Simulation summary

Crystal	Symmetry	System	Theory	Remark	Result
AgGaSeTe	P3m1	-	PBE+D3(BJ)	-	electronic density of states near the Fermi level (within about 0.2 eV) 0.431 states/eV per atom
CuAl4	Ccce	-	WC	-	electronic density of states near the Fermi level (within about 0.2 eV) 0.333 states/eV per atom
TlSrHg2 intermetallic	Fm-3m	keeping the NaSrHg2 lattice	DFT-PBEsol	-	electronic density of states near the Fermi level (within about 0.2 eV) 0.532 states/eV per atom; ⟨v_F⟩ 8.524 10⁵ m/s
WReS2Te2	P-6m2	-	DFT-r2SCAN	-	electronic density of states near the Fermi level (within about 0.2 eV) 0.302 states/eV per atom
bcc Ta	-	-	DFT-r2SCAN	-	electronic density of states near the Fermi level (within about 0.2 eV) 1.256 states/eV per atom; ⟨v_F⟩ 6.173 10⁵ m/s
Au3Cd	Pm-3m	at 6 GPa	DFT-PBE	-	electronic density of states near the Fermi level (within about 0.2 eV) 0.309 states/eV per atom
InGaAsBi	Pmm2	-	PBE+D3(BJ)	doubtful	electronic density of states near the Fermi level (within about 0.2 eV) 0.069 states/eV per atom
Nb2CN	P4/mmm	ε_biax = +1% in the (001) plane	DFT-PBEsol	-	electronic density of states near the Fermi level (within about 0.2 eV) 0.434 states/eV per atom; ⟨v_F⟩ 8.035 10⁵ m/s; mean in-plane stress (negative in compression) 7.160 GPa